First-principles data

HSE run on N substituting for O near the a-HfO2/a-In2O3 interface, 2.3 Å from interface 1 on the amorphous In2O3 side (remark: one site in one model; a metastable level; the glass itself may hold the carrier; includes a wider rearrangement of the stack; this method missed its lab check) finished: (+3/+2) charge transition level above the VBM of amorphous In2O3 = 1.53 eV, (0/-1) charge transition level above the VBM of amorphous In2O3 = 1.89 eV